Compound, Space group, System, experiment, Theory, Result
Ti3Pt3GeSi2, P-6, -, -, GGA-PBE, lattice parameter a 6.500 Å; c-axis lattice parameter 3.769 Å; ρ 10.33 g/cm³; avg. NN distance rNN 2.519 Å; minimum first-shell coordination distance d_min of Ge 2.506 Å; longest center-to-vertex distance in the Ge coordination polyhedron 2.737 Å
ordered Mg0.5Zn0.5Se, P3m1, +0.75% strain applied along the [11-20] axis, -, GGA-PBE, lattice parameter a 4.145 Å; c-axis lattice parameter 6.776 Å; ρ 4.057 g/cm³; avg. NN distance rNN 2.513 Å; minimum first-shell coordination distance d_min of Zn 2.486 Å; longest center-to-vertex distance in the Zn coordination polyhedron 2.530 Å
LaNi3, R-3m, +2% strain applied along the [1-100] axis, "unstrained LaNi3 (R-3m): a = 5.084, c = 25.106 Å", GGA-PBEsol, lattice parameter a 5.029 Å; c-axis lattice parameter 24.53 Å; ρ 8.893 g/cm³; avg. NN distance rNN 2.549 Å; minimum first-shell coordination distance d_min of Ni 2.427 Å; longest center-to-vertex distance in the Ni coordination polyhedron 2.568 Å
Ti4CN3, C2/m, +0.8% strain applied along the [100] axis, -, GGA-PBEsol, lattice parameter a 9.999 Å; lattice parameter b 2.981 Å; c-axis lattice parameter 5.167 Å; ρ 5.377 g/cm³; avg. NN distance rNN 2.107 Å; minimum first-shell coordination distance d_min of C 2.100 Å
Cd2HgS2Se, P3m1, -0.8% biaxial strain in the (0001) plane, -, GGA-PBE, lattice parameter a 4.243 Å; c-axis lattice parameter 21.07 Å; ρ 5.747 g/cm³; avg. NN distance rNN 2.599 Å; minimum first-shell coordination distance d_min of Cd 2.571 Å; longest center-to-vertex distance in the Cd coordination polyhedron 2.687 Å
Fe2MnO5, Cmcm, -, -, PBE+U, lattice parameter a 3.815 Å; lattice parameter b 9.892 Å; c-axis lattice parameter 9.784 Å
L12-ordered AgAu3, -, -, -, GGA-PBEsol, lattice parameter a 4.070 Å; ρ 17.21 g/cm³; avg. NN distance rNN 2.878 Å; minimum first-shell coordination distance d_min of Au 2.878 Å; longest center-to-vertex distance in the Au coordination polyhedron 2.878 Å
ordered MoS1.5Te0.5, Imm2, (010)-plane biaxial strain: +1.5%, -, PBE+D3(BJ), lattice parameter a 3.282 Å; lattice parameter b 25.25 Å; c-axis lattice parameter 5.649 Å; ρ 5.898 g/cm³; avg. NN distance rNN 2.460 Å; minimum first-shell coordination distance d_min of Te 2.695 Å
CuBiO2, P3m1, at 4 GPa, -, GGA-PBE, lattice parameter a 3.934 Å; c-axis lattice parameter 4.749 Å; ρ 7.942 g/cm³; avg. NN distance rNN 2.150 Å; minimum first-shell coordination distance d_min of Cu 2.150 Å; longest center-to-vertex distance in the Cu coordination polyhedron 2.299 Å
V3RuCo2Si3, Imm2, -2.4% biaxial strain in the (001) plane, -, GGA-PBEsol, lattice parameter a 3.772 Å; lattice parameter b 11.63 Å; c-axis lattice parameter 5.558 Å; ρ 6.211 g/cm³; avg. NN distance rNN 2.316 Å; minimum first-shell coordination distance d_min of Ru 2.311 Å
Ni3AgAl4, Cmmm, (001)-plane biaxial strain: -1.5%, -, GGA-PBEsol, lattice parameter a 5.970 Å; lattice parameter b 11.66 Å; c-axis lattice parameter 2.898 Å; ρ 6.453 g/cm³; avg. NN distance rNN 2.508 Å; minimum first-shell coordination distance d_min of Ni 2.479 Å
Co4NiSi10, Immm, -, -, GGA-PBEsol, lattice parameter a 3.761 Å; lattice parameter b 5.319 Å; c-axis lattice parameter 18.82 Å; ρ 5.074 g/cm³; avg. NN distance rNN 2.290 Å; minimum first-shell coordination distance d_min of Si 2.281 Å